Simulation summary

According to vdW-DF-C09, a Cl-on-S substitution (Cl_S) (site 1 of 2) in a sheet of TiS2I2 (on 1 of 12 sublattice sites) (remark: doubtful) has an electron affinity of 5.07 eV.